Crystal  Symmetry  Functional  ν of the strongest IR band [cm^-1]  Integrated molar absorption coefficient of the strongest IR band [km/mol]  Total IR intensity [km/mol]  Highest infrared-active longitudinal optical mode frequency [cm^-1]
Cs2Al2O(AsO4)2  P-1  r²SCAN  849  1573  7530  1078
triclinic WO3  P-1  r²SCAN  614  1961  9071  1047
perovskite CaZrS3  Pnma  r²SCAN  121  674  5448  397
β-Cu2HgI4  -  r2SCAN+rVV10 and r2SCAN  115  180  351  142